crystal  space group  method  DOS at E$_{F}$ [per eV per atom]
Ca3 Ga3 In1  C2/m  r2SCAN  0.47
TaV5Ru6  Cmmm  r2SCAN  1.02
Bi1 C1 Zr3  Cmcm  r2SCAN  0.45
Ca2 In2 La2 N1  I4$_{1}$/amd  r2SCAN  0.42
Sr2Pd3In  P63/mmc  r2SCAN  0.49
Ag6 Si2 Sr1  P4/mmm  r2SCAN  0.27
La1 Pd2 Sn2  P2$_{1}$/m  r2SCAN  0.53
Br3 F1 Pd1  C2/m  r2SCAN  0.21